{"formula": "GaN", "case": "Mn–F defect pair (Mn_Ga–F_i), charge -1, spin 2, about Cs symmetry, nucleus: Mn with 1 F at 1.82 Å and 4 N at 1.95 to 2.08 Å, part of the defect and with the most spin", "xc": "DD-PBE0 on HSE06 geometries", "remark": "transition-metal guests' couplings missed their lab check; the orbital term is left out, and may be large", "⁵⁵Mn isotropic hyperfine coupling constant [MHz]": -100, "⁵⁵Mn dipolar HFC constant (A∥ − A_iso)/2 [MHz]": -30.6}
{"formula": "bare IrO2(110)", "case": "etch step SF6(g) → 3 F (each on 1 Ir) + SF3 (on 1 O) (SF6 breaking its S-F bond), 1.20 nm² cell", "xc": "transition-state theory on r2SCAN+rVV10", "remark": "not checked against measurements; a structure isn't fully relaxed", "log10 of the rate constant (s⁻¹) from the adsorbed state at 25 °C": 11.3}
{"formula": "vapor-phase ligand metathesis of MoH2Cl3 with SiH4 giving MoH3Cl2 and SiH3Cl", "xc": "ωB97M-V//ωB97X-D3(BJ)", "remark": "not checked against measurements", "enthalpy of reaction at 298 K [kJ/mol]": 10.3, "ΔG of reaction at 100 °C and 1 bar [kJ/mol]": 8.9, "ΔG of reaction at 200 °C and 1 bar [kJ/mol]": 8.1, "ΔG of reaction at 300 °C and 1 bar [kJ/mol]": 7.4, "ΔG of reaction at 400 °C and 1 bar [kJ/mol]": 6.5}
{"formula": "non-crystalline Ta2O5 confined between the (001) faces of two TiN electrodes", "case": "Ta atom (bonded to 4 O at 1.88 to 2.01 Å and 1 N at 2.15 Å; 2.3 Å into the amorphous Ta2O5 from the electrode's outer plane) in a stack", "xc": "r2SCAN", "remark": "one small model of the interface", "ground-state net Bader charge on the tantalum atom [e]": 2.75, "increase in electron population on the core-hole atom from states within about 1 eV of the Fermi energy": 0.77}
{"formula": "α-cristobalite SiO2(101) slab bearing 4.9 single silanols (≡Si-OH) per square nanometer of surface", "case": "band of the bend of OH bonded to Hf and Si (one mode per cell) at the reacting site after the step O-HfCl3* + O → O-HfOCl2* + Cl (earlier: HfCl4 binds at O-H and loses Cl as HCl), 1.6 nm² cell", "xc": "r2SCAN+rVV10", "remark": "such values missed their lab check in r2SCAN+rVV10; the product may have lower forms", "harmonic vibrational wavenumber ν̃ [cm^-1]": 1055}
{"formula": "C-type Y2O3", "case": "Ge–Ge defect pair (Ge_Y–Ge_Y), charge -1, spin 1/2, on the Y site with 6 O at a mean 2.28 Å and the Y site with 6 O at a mean 2.28 Å, about C1 symmetry, nucleus: O with 1 Ge at 1.78 Å and 2 Y at 2.22 to 2.50 Å, 1.78 Å from the atom with the most spin", "xc": "r2SCAN on HSE06 geometries", "remark": "this charge is never the stable one; in a test radical the isotropic part was over 25% off the all-electron value", "¹⁷O isotropic hyperfine coupling constant [MHz]": -52.1, "¹⁷O anisotropic hfi parameter (A∥ − a)/2 [MHz]": -18.2}
{"formula": "In-doped polar orthorhombic HfO2 (Pca2₁) with In on 6.25% of cation sites and charge-compensating vacancies on 1.56% of O sites", "case": "(001) film at +2% biaxial strain, one quasi-random Hf30In2O63 cell, uniform polarization reversal with the polar and spacer layers swapping roles", "xc": "LDA", "remark": "not checked against measurements", "ferroelectric switching energy barrier [meV per formula unit]": 32.8, "energy difference between the reversed and initial states at fixed dopant positions [meV per formula unit]": 4.4, "ferroelectric polarization Ps along c, half of the total reversal 2P_s [μC/cm²]": 47.8}
{"formula": "CF4 on unpassivated In0.5Ga0.5As(110)", "case": "coverage 0.69 per nm², intact", "xc": "r2SCAN+rVV10", "remark": "the alloy is an ordered stand-in", "net Bader charge of the adsorbate [e]": -0.04, "ΔE_vac on adsorption [eV]": -0.11}
{"formula": "amorphous Si2N2O with 1.7 NH2, 3.4 OH and 3.4 NH per nm²", "case": "C atom (bonded to 3 H and O; one of 4 alike) of intact adsorbed Hf(OMe)4, coverage 0.85 per nm²", "xc": "PBEsol ΔSCF on r2SCAN+rVV10 geometries", "remark": "not checked against measurements; one small patch, and a learned potential made the glass; the surface is metastable, as it has a lower form", "C 1s binding energy shift relative to C bonded to 3 H and O in gas-phase Hf(OMe)4 [eV]": -0.81}
{"formula": "rutile SnO2(110) fluorinated to a coverage of 9.3 F atoms/nm²", "case": "reaction Sn(THF)* + 4 F* → Sn vacancy + SnF4(THF)(g) at a top Sn atom (originally bonded to 5 O and 1 F), 1.29 nm² cell", "xc": "RPBE//r2SCAN+rVV10", "remark": "not checked against measurements; a state may be metastable; sensitive to the slab's thickness", "desorption energy of the volatile etch product [eV]": 0.18}
{"formula": "o-phase Hf0.5Zr0.5O2 MIM stack with TiN(111) as both electrodes", "case": "interstitial F (1.1 Å outside the electrode's outer plane that the polarization points towards; nearest its centre are F at 0.0 Å, Zr at 2.2 Å and Ti at 2.2 Å) in a stack", "xc": "PBEsol on r2SCAN geometries", "remark": "atoms' shifts narrowly missed their lab check; one small model of the interface; the stack's own moments are left out", "defect-induced initial-state Zr 3d CLS of a single atom at 2.2 Å from the centre of the defect [eV]": 0.45, "defect-induced ΔEB(Ti 2p) (initial state, one atom 2.2 Å from the defect center, lower of 2 distinct values there) [eV]": 0.03, "defect-induced Ti 2p core-level binding energy shift (initial-state approximation, mean of 2 atoms at 2.2 Å from the defect centre, higher-valued of 2 groups there) [eV]": 0.17, "defect-induced initial-state O 1s CLS of a single atom at 2.6 Å from the centre of the defect [eV]": -0.05, "defect-induced initial-state O 1s CLS of a single atom at 2.7 Å from the centre of the defect [eV]": -0.09, "initial-state contribution to the defect-induced N 1s binding-energy shift ΔEB, averaged over 2 atoms at a distance of 2.8 Å from the defect center [eV]": -0.01}
{"formula": "Si", "case": "substitutional Au adjacent to a vanadium interstitial, charge -1, spin 3/2, about C3v symmetry, nucleus: Si with 3 Si at 2.34 to 2.35 Å, 1 Au at 2.46 Å and 1 V at 2.72 Å, 2.72 Å from the atom with the most spin, mean of 3 alike", "xc": "r2SCAN on HSE06 geometries", "remark": "sensitive to the k-mesh; the isotropic part lacks core polarization", "²⁹Si isotropic hyperfine coupling constant [MHz]": 22.3, "axial spin-dipolar term b of the ²⁹Si A-tensor (A∥ = a_iso + 2b) [MHz]": 2.23}
{"formula": "SiC", "sg": "P6_3mc", "case": "fluorine interstitial at the 90-degree Si-core basal-plane Shockley partial, 4H polytype, Burgers vector 1/3⟨1-100⟩, line along ⟨11-20⟩, glide plane (0001), core structure: glide set, with the double-period reconstruction, one defect per 12.3 Å of line", "xc": "dielectric-dependent r2SCAN hybrid on r2SCAN geometries", "remark": "the same calculation in r2SCAN missed its lab check in Si", "segregation energy from the bulk (charge state -1) to the dislocation core (charge state +1), Fermi level at mid-gap, sign chosen so that positive means attraction [eV]": 2.79}
{"formula": "Cu at the Sc site of the Σ3 (112) symmetric tilt grain boundary about [1-10] in L1₂ Al3Sc", "case": "0.61 solute atoms per nm²", "xc": "RPBE", "remark": "not checked against measurements", "minimum E_seg with respect to an equivalent bulk Al3Sc site (negative if bound) [eV]": -1.25}
{"formula": "aminated monoclinic HfO2(001) slab with 3.8 NH2 and 3.8 OH per nm², both in bridge sites", "case": "surface Hf atom (bonded to 6 O, and to O of the adsorbate; 1.6 Å below the adsorbate-free surface's top heavy atom) beside reacted H2O (split into OH (on Hf) and H (on N)), coverage 0.95 per nm²", "xc": "PBEsol ΔSCF on r2SCAN+rVV10 geometries", "remark": "its lab check passed, but had no case like this; the surface is metastable, as it has a lower form; its calibration, in a metal, may not carry over; other products may be lower; less sure for a transition metal in a compound", "Hf 4f7/2 binding energy (referenced to the vacuum level of the adsorbate-free surface, calibrated to one measured line) [eV]": 20.54}
{"formula": "MoSi2", "sg": "P6_222", "case": "C40 structure, in shear on (0001) along [01-10], other stresses relaxed", "xc": "r2SCAN", "remark": "treated as a metal, though r2SCAN gives it a small gap", "strain along the plane normal under 21% shear [%]": 2.6, "strain along the plane normal under 22.3% shear [%]": 3.1, "strain along the plane normal under 24.5% shear [%]": 3.9, "strain along the plane normal under 28% shear [%]": 4.5}
{"formula": "arsenic in place of silicon close to where SiO2 meets the polar surfaces of the 4H polytype of SiC", "case": "2.5 Å into the amorphous SiO2 from interface 2, the C face, (000-1), of 4H-SiC against SiO2, at a site bonded to 1 C + 3 O", "xc": "HISS", "remark": "one site in one model; its depth differs with its charge; the same calculation in HSE06 missed its lab check", "effective Hubbard correlation energy U of the defect at charge 0 [eV]": 0.65}
{"formula": "amorphous In-Zn oxide (In:Zn = 1:1)", "case": "O atom (bonded to 1 In and 2 Zn at 1.94 to 2.04 Å), defect-free, quenched sample 7", "xc": "LAK on r2SCAN geometries", "remark": "such values missed their lab check; a learned potential made the glass", "¹⁷O quadrupolar coupling constant C_Q [MHz]": 4.46}
{"formula": "the aqueous cleavage of the Y-O bond of YF2(H2O)-OY(OH)2(H2O) (a cluster model of Y2O3) by HCl", "case": "3 further explicit waters, etchant at 1 mol/L, its parts already together, a path on which the metal first binds the new group", "xc": "PBE0-D3(BJ)/SMD//B3LYP-D4", "remark": "this method missed its lab check; includes the metal's uptake of water; the metal may hold too few waters; forms with a further bridge, which can be much lower, were left out", "Gibbs free energy change from the separated reactants to the bond-intact intermediate bearing a new non-water ligand on the metal center at 25 °C [kJ/mol]": -123.1, "ΔG of the product complex vs. separated reactants (25 °C) [kJ/mol]": -93.2}
{"formula": "amorphous indium gallium zinc oxide (In:Ga:Zn = 2:1:3 in atomic ratio) with interstitial oxygen", "case": "at a site where it rests at charge 0 as a peroxide ion, with O bonded to Zn at 2.01 Å, Ga at 2.13 Å, Zn at 2.39 Å, and O bonded to Zn at 1.98 Å, Zn at 2.09 Å, In at 2.50 Å", "xc": "HISS", "remark": "a learned potential made the glass; not checked against measurements, and a related check on crystals missed; one site in one model; includes a lasting rearrangement of the glass", "(2−/0) defect level below the bottom of the conduction band [eV]": 0.81, "(2−/0) defect level above the top of the valence band [eV]": 2.19}
{"formula": "gas-phase reaction [InMe2(OiPr)]2 → 2 InMe2(OiPr)", "xc": "a collision-limit estimate on ωB97M-V//PBE0-D3(BJ)", "remark": "not checked against measurements", "upper-bound log10 k(p→∞) at 200 °C, with k in s⁻¹": -2.7, "upper-bound log10 k(p→∞) at 300 °C, with k in s⁻¹": 1.5}
{"formula": "CCHCHCO_ads on iridium (100)", "xc": "rev-vdW-DF2", "shortest adsorbate-to-substrate C–Ir bond distance [Å]": 1.99, "shortest adsorbate-to-substrate O–Ir bond distance [Å]": 2.14, "max. C-C bond length (adsorbate) [Å]": 1.46, "C-H bond length of the adsorbed species [Å]": 1.09, "C-O bond length of the adsorbed species [Å]": 1.27}
{"formula": "gas-phase dissociative ionization e⁻ + Sc(NH2)(OiPr)2 → Sc(NH2)(OiPr)⁺ + OiPr + 2 e⁻", "xc": "r2SCAN-D4//ωB97X-D3(BJ)", "remark": "not checked against measurements", "0 K thermochemical threshold energy [eV]": 10.39}
{"formula": "Zn_Hf defect near the interface between amorphous HfO2 and the amorphous InGaZn4O7 beneath it", "case": "1.0 Å into the amorphous HfO2 from interface 2, at a site bonded to 7 O", "xc": "HISS", "remark": "one site in one model; a metastable level in HSE06; includes a wider rearrangement of the stack; involves a charge at which the stack's own anions bond to each other; the same calculation in HSE06 missed its lab check", "(+1/0) charge transition level above the a-InGaZn4O7 VBM [eV]": 1.84}